{"formula": "PdSeF6", "sg": "R-3", "xc": "r²SCAN", "average on-site plus induced spin moment μs per Pd [μB]": 2}
{"formula": "La4SbTe3", "sg": "Cmmm", "xc": "r2SCAN+rVV10", "C11 [GPa]": 96.5, "C12 [GPa]": 13.6, "C13 [GPa]": 67.4, "C22 [GPa]": 152, "C23 [GPa]": 14.1, "C33 [GPa]": 97.8}
{"formula": "Cs4Mg3F10", "sg": "Cmce", "xc": "r²SCAN", "C44 [GPa]": 16.6, "C55 [GPa]": 21.3, "C66 [GPa]": 15.2}
{"formula": "Fe7Ir", "sg": "P4/mmm", "xc": "r²SCAN", "shortest Fe–Fe distance [Å]": 2.49, "Fe–Ir nearest-neighbor distance [Å]": 2.53}
{"formula": "ordered Hf2Sn0.5Ge0.5", "sg": "P4/mcc", "xc": "r²SCAN", "density of states at the Fermi level [per eV per atom]": 0.36}
{"formula": "LaY2Te3", "sg": "P-3m1", "xc": "r2SCAN+rVV10", "density of states at the Fermi level [per eV per atom]": 0.58}
{"formula": "C8H9BrOS", "sg": "P-1", "xc": "r2SCAN+rVV10 shifted to the HSE06 gap", "long-wavelength refractive index": 1.75, "ion-clamped dielectric constant": 3.08, "refractive index at 589 nm": 1.78, "Δn (long-wavelength limit)": 0.086, "birefringence Δn at 589 nm": 0.095, "Abbe value": 42}
{"formula": "C3H10CaCl2N2O4", "sg": "P-1", "xc": "r2SCAN+rVV10", "number of electrons in occupied 1s states per H atom": 0.5, "occupied H 1s band centre relative to the VBM [eV]": -6.05, "number of electrons in occupied 3p states per Cl atom": 5.7, "occupied Cl 3p band centre relative to the VBM [eV]": -0.63}
{"formula": "Sm2Cu2In", "sg": "P4/mbm", "xc": "r²SCAN", "unscreened Drude plasma energy [eV]": 3.63, "minimum unscreened ħω_p over polarizations [eV]": 3.15, "lowest bulk plasmon energy [eV]": 12.98, "quasi-static Q_LSPR (−ε1/ε2) at 633 nm": 0.12, "solar absorptance of an opaque sample [%]": 43, "visible light transmittance of a 10 nm film [%]": 31}
{"formula": "RhPt4B3", "sg": "Cc", "xc": "r²SCAN", "ΔHf [eV atom⁻¹]": -0.26}
{"formula": "CuVS2", "sg": "R3m", "xc": "r²SCAN", "computed smallest direct gap [eV]": 0.49}
{"formula": "Rb3As5O9", "sg": "P31m", "xc": "r2SCAN shifted to the HSE06 gap", "direct absorption edge (α = 1 μm⁻¹) [eV]": 4.47, "computed onset energy in excess of the band gap Eg [eV]": 0.12, "direct absorption edge (α = 10 μm⁻¹) [eV]": 4.89, "optical absorption coefficient for vertical transitions at a wavelength of 589 nm [per μm]": 0.00, "theoretical maximum power conversion efficiency of a 0.5 μm thick solar cell from direct absorption [%]": 0.0}